DFT results

| formula | symmetry | system | method | remark | static dielectric constant | experimental value |
|---|---|---|---|---|---|---|
| Mg2CdZnO4 | P3m1 | +2.4% biaxial strain in the (0001) plane, other dimensions held | PBEsol | doubtful | 9 | - |
| AuO2Y | P63/mmc | - | PBEsol | - | 12 | - |
| OSY | Cm | - | PBEsol | - | 14 | - |
| Br3K2Tl | Immm | - | PBEsol | - | 9 | - |
| GeN8Si2Sn3 | Cm | - | r2SCAN+D3(BJ) | - | 20 | - |
| beta-carborundum | - | +2% biaxial strain in the (111) plane, other dimensions held | PBEsol | - | 11 | unstrained SiC (3C, F-43m): static permittivity = 9.6 |
| Ca2O6SrU | R-3 | - | PBEsol+U+D4 | - | 12 | - |
| CuFPbSe | P4/nmm | - | PBEsol | doubtful | 50 | - |
| CaO3Zn2 | P3m1 | - | PBEsol | doubtful | 10 | - |
| C2H8AtN | C2/m | - | r2SCAN+D4 | - | 4 | - |
| MgCu2HfTe4 | I-42m | - | PBEsol | doubtful | 12 | - |
| 4H-zinc monosulfide | P63mc | -1% uniaxial strain along [0001] | PBEsol | - | 9 | unstrained ZnS (phase not stated): static permittivity = 8.32 (298 K, component 11, clamped, at 10 kHz) |
| rock-salt thallium monochloride | - | - | GAM | - | 20 | TlCl (CsCl type, Pm-3m): static permittivity = 31.9 (infrared reflectivity oscillator fit) |
| Hf2NiPtSi2 | R3m | - | PBEsol | doubtful | 22 | - |
| Sr2CdZnO2Se2 | P3m1 | - | PBEsol | - | 11 | - |
| AsO3Sc | R3m | - | PBEsol | - | 10 | - |